Fe3GaAl2 [P63/mmc, no. 194] by r²SCAN => bulk modulus 115 GPa
Ti3GaC [Pm-3m, no. 221] by GGA-PBEsol => bulk modulus 166 GPa